r2SCAN ΔSCF run on CuAu-I ordered InGaAs₂ (P4̄m2), Sn_In-V_As pair, In and Ga in alternate (001) planes (the real alloy is mostly random), charge 0, atom: As with 2 Ga at 2.49 to 2.50 Å, 1 In at 2.65 Å and 1 Sn at 2.73 Å, 2.7 Å from the defect (remark: such values missed their lab check; one k-point can split like atoms by about 0.3 eV) finished: As 3d core-electron binding energy shift (ΔCEBE) relative to the pristine lattice = 0.07 eV, As 3d BE shift due to initial-state effects, relative to the perfect lattice = 0.17 eV, final-state term of the As 3d CLS (referenced to the defect-free bulk) = -0.10 eV